compound	space group	theory	remark	enthalpy of formation [eV atom⁻¹]
ordered PbTe0.5S0.5	Ima2	optB88-vdW	doubtful: it includes the strain energy of another functional's geometry	-0.37
Mg2STe	Cm	PBE	-	-1.10
SnV4Ge5	Imm2	LDA	doubtful: it includes the strain energy of another functional's geometry	0.10
BaCa7Zn4S12	Pm	PET-OMat-S (machine-learned potential)	-	-1.61